First-principles data

At the PET-OMat-S (machine-learned potential) level, HoInSe2 (No. 166) shows a volume of 29 Å³ per atom. According to r²SCAN, AlInO3 (No. 161) has a formation energy of -2.5 eV per atom. At the OFR2 level, AlMg2Pd (No. 194) shows a volume of 18 Å³ per atom. At the LDA level, Ge4SeTe3 (Pm) (+1.6% uniaxial strain along [100]) (remark: doubtful: the gap is so narrow that the bands may be inverted) shows a hole mass (harmonic mean over directions) of 0.148 m_e. At the GGA-PBEsol level, CuRuZn2 (No. 225) shows a formation energy of 0.0 eV per atom. According to PBEsol+DMFT, Ag2Co2Ru3 (No. 12) has a largest lasting moment of a d shell in the paramagnet of 0.702 μB, a largest instantaneous moment of a d shell of 1.626 μB and a mass enhancement of the quasiparticles of 1.727. At the rVV10 level, C8H26Al2N4 (No. 2) (remark: doubtful: the cell isn't fully relaxed) shows a hole mass (harmonic mean over directions) of 3.155 m_e. At the EAM (force field) level, AlCo2Fe (No. 225) ((110) biaxial strain, ε = +0.8%) shows a volume of 12 Å³ per atom. At the HSE level, CrMo4Nb (No. 65) shows a bulk modulus of 263 GPa. At the GGA-PBEsol level, AgSnBi (P-43m) shows a density of states within about 0.4 eV of the Fermi level of 0.505 states/eV per atom and a highest zone-centre vibration of the computed cell of 135.2 cm⁻¹. According to HSE06+D3, BrH3Pb (No. 36) has an electron effective mass of 0.38 electron masses. According to GGA-PBEsol, CoRu3Sc2 (No. 166) has a bulk modulus of 197 GPa. At the HSE level, WO3 (P-421m) (-0.8% uniaxial strain along [001]) (remark: doubtful) shows a hole mass (harmonic mean over directions) of 1.603 m_e. According to r2SCAN+rVV10, Se2S (P1) (-3.6% biaxial strain in the (001) plane, other dimensions held) has a hole mass (harmonic mean over directions) of 0.856 m_e, an energy relative to the unstrained cell of 7.985 meV/atom and a mean in-plane stress, positive in tension of -1.232 GPa. According to HSE, Mg2O8V3 (No. 12) ((001) biaxial strain, ε = -3%) has a largest spin moment on one atom of 0.978 μB, an energy relative to the unstrained cell of 14.54 meV/atom and a mean in-plane stress, positive in tension of -7.338 GPa. According to rev-vdW-DF2, NbS5W (No. 11) (using the NbWSe5 cell parameters) has a density of states within about 0.4 eV of the Fermi level of 0.184 states/eV per atom.